At the r2SCAN level, Sc$_{6}$InP$_{2}$Se$_{3}$ (C2/m, #12) shows a reflectance (450 nm) of 31 %, a reflectance (550 nm) of 35 %, a reflectance (633 nm) of 40 % and a reflectance (650 nm) of 41 %.

According to r²SCAN+U, KLiMn(CO$_{3}$)(PO$_{4}$) (P2$_{1}$, #4) has an electrons per atom (filled shells, K 3p) of 6.0, a band centre from the valence band top (filled shells, K 3p) of -11.62 eV, an electrons per atom (filled shells, Mn 3d) of 4.9, a band centre from the valence band top (filled shells, Mn 3d) of -3.23 eV, an electrons per atom (filled shells, C 2p) of 1.4 and a band centre from the valence band top (filled shells, C 2p) of -5.93 eV.

At the r2SCAN level, SrWN$_{3}$ (P1, #1) shows an electrons per atom (filled shells, W 5d) of 3.5, a band centre from the valence band top (filled shells, W 5d) of -4.01 eV, an electrons per atom (filled shells, N 2p) of 4.1 and a band centre from the valence band top (filled shells, N 2p) of -3.09 eV.

According to r2SCAN, BaRhIr2Ga4 (R-3m) has a states at the Fermi level per eV per atom of its element (Ba 5d) of 0.72, a states at the Fermi level per eV per atom of its element (Rh 4d) of 0.42, a states at the Fermi level per eV per atom of its element (Ir 5d) of 0.44, a states at the Fermi level per eV per atom of its element (Ga 4s) of 0.025 and a states at the Fermi level per eV per atom of its element (Ga 4p) of 0.20.

According to r2SCAN, TlAc(SeO$_{4}$)$_{2}$ (C2/m, #12) has an electrons per atom (filled shells, Tl 6s) of 1.9, a band centre from the valence band top (filled shells, Tl 6s) of -1.50 eV, an electrons per atom (filled shells, Tl 6p) of 0.4, a band centre from the valence band top (filled shells, Tl 6p) of -2.51 eV, an electrons per atom (filled shells, Ac 6d) of 0.9 and a band centre from the valence band top (filled shells, Ac 6d) of -3.27 eV.

According to r2SCAN, Pr$_{3}$Ni$_{6}$Si$_{2}$ (Im$\bar{3}$m, #229) has an elastic constant (C11) of 170 GPa, an elastic constant (C12) of 81.6 GPa and an elastic constant (C44) of 68.1 GPa.

At the r2SCAN level, CuTaVS$_{4}$ (Imma, #74) shows an elastic constant (C11) of 164 GPa, an elastic constant (C12) of 65.1 GPa, an elastic constant (C13) of 69.5 GPa, an elastic constant (C22) of 147 GPa, an elastic constant (C23) of 79.7 GPa and an elastic constant (C33) of 141 GPa.

According to r²SCAN+rVV10 shifted to the HSE06 gap, C$_{32}$H$_{37}$BrO$_{5}$ (P1, #1) has a refractive index at long wavelengths of 1.70, an electronic permittivity of 2.89, a refractive index at 589 nm of 1.74, a birefringence at long wavelengths of 0.191, a birefringence at 589 nm of 0.224 and a Abbe number of 26.

At the r2SCAN level, Ca2In8Al (P4/mmm) shows a formation energy of -0.27 eV per atom.

According to r2SCAN, ZnBeSe$_{2}$ (Cm, #8) has an energy above hull of 36 meV/atom, a cohesive energy of 3.44 eV/atom and a density of 4.84 g/cm³.

According to r²SCAN+rVV10, Ba$_{2}$CaAl$_{2}$Sb$_{4}$ (C2/m, #12) has an electron density of states mass of 0.50 m_e, an effective density of conduction states at 300 K of 8.7e+18 per cm³, a distance to the next conduction band of 0.49 eV, a hole mass of 0.56 m_e, a hole density of states mass of 1.3 m_e and an effective density of valence states at 300 K of 3.8e+19 per cm³.

At the r²SCAN+U level, rhombohedral LaCrO3 (R-3c) shows an electrons per atom (filled shells, La 5d) of 1.1, a band centre from the valence band top (filled shells, La 5d) of -3.59 eV, an electrons per atom (filled shells, La 4f) of 0.2, a band centre from the valence band top (filled shells, La 4f) of -2.65 eV, an electrons per atom (filled shells, Cr 3d) of 4.1 and a band centre from the valence band top (filled shells, Cr 3d) of -2.33 eV.

At the r2SCAN level, NaBa$_{4}$CuO$_{4}$(CO$_{3}$)$_{2}$ (I$\bar{4}$2m, #121) shows a mean Bader basin volume (Na) of 7.0 Å³, a mean Bader basin volume (Ba) of 23.6 Å³, a mean Bader basin volume (Cu) of 11.4 Å³, a mean Bader basin volume (C) of 2.9 Å³ and a mean Bader basin volume (O) of 14.3 Å³.

According to r2SCAN, SrAg$_{3}$In$_{6}$ (P2$_{1}$/m, #11) has a formation energy of -0.20 eV per atom.

According to r2SCAN, Sr5Zn2Al (I4/mcm) has a magnetisation of 0.013 T and a spin polarisation at Fermi level of 29 %.

According to r²SCAN+rVV10, BaDy$_{2}$Te$_{4}$ (Pnma, #62) has an electron effective mass of 0.43 electron masses.